Simulation summary

Task: estimate the HSE result for Ga2 N1 P1 [No. 160] (at 8 GPa).
Answer: computed E_g 0.00 eV

Task: estimate the HSE result for AgTeS2 [Pmn21].
Answer: computed E_g 0.00 eV

Q: What does HSE give for C5 Fe1 S5 [No. 15]?
A: The computed E_g is 2.77 eV.

Q: What does HSE give for an isolated sheet of S1 Se1 Ti1 (+4% in-plane uniaxial strain perpendicular to the shortest lattice vector, other dimensions fixed)?
A: The computed E_g is 0.15 eV.

Q: What does OFR2 give for Au5 Mn1 Sb1 [No. 123]?
A: The computed E_g is 0.00 eV.

Task: estimate the r²SCAN result for ordered AgSnSi0.5Ge0.5Se4 [No. 5] (ε_biax = -1% in the (010) plane).
Answer: computed E_g 0.00 eV

Q: What does r2SCAN-L give for Al1 C2 Si1 Zr4 [No. 187]?
A: The computed E_g is 0.00 eV.

Q: What does GGA-PBEsol give for Al2InGa5As7Sb [Pm] (-1% uniaxial strain along [001])?
A: The computed E_g is 0.00 eV.

Task: estimate the GGA-PBEsol result for Pb2HgSTe2 [I4/mmm] (at 4.5 GPa).
Answer: computed E_g 0.00 eV

Task: estimate the r²SCAN result for bromoform (CHBr3) [No. 173] (at 8 GPa).
Answer: computed E_g 3.44 eV

Task: estimate the r2SCAN+rVV10 result for Si4 Ti2 V1 Zr1 [No. 47].
Answer: computed E_g 0.00 eV

Q: What does HSE12s give for ThSi2-type BaGe2?
A: The computed E_g is 0.00 eV.
In experiments on BaGe2 (orthorhombic, Pnma), the band gap is 1.0 eV.